DFT results

According to PBEsol-1/2, Zn₂Ge₃O₈ (space group No. 212) has a PBEsol-1/2 band gap of 4.93 eV.